First-principles data

Within r²SCAN, InAl2N3 (Cmc21) (+2% biaxial strain in the (001) plane) is found to have an electron effective mass of 0.27 electron masses.
Within r²SCAN, ordered MgS0.75Te0.25 (No. 6) is found to have an electron effective mass of 0.26 electron masses.
Within rSCAN, HgGa2S4 (No. 40) is found to have an electron effective mass of 0.24 electron masses.
Within mBJ, Sr2BiTaO6 (Pmm2) (remark: doubtful) is found to have an electron effective mass of 1.73 electron masses.
Within WC, ordered AlP0.5Sb0.5 (No. 160) (ε_[0001] = -2%, uniaxial) is found to have an electron effective mass of 0.15 electron masses.
Mg2Cd2ZnHgTe6 (No. 1) was studied in LDA, where its electron effective mass equals 0.08 electron masses.
Within r²SCAN, Al2ZrO5 (No. 63) (under +2.25% shear between [100] and [001]) is found to have an electron effective mass of 1.51 electron masses.
SnTi3O8 (No. 81) was studied in PBEsol (remark: doubtful), where its electron effective mass equals 1.88 electron masses.